Simulation summary

a-InGaZnO4 with interstitial H, 64 potential electron traps sampled, Fermi level at the conduction band bottom / r²SCAN (remark: a learned potential made the glass) / share of sites whose stable charge is +1 100 %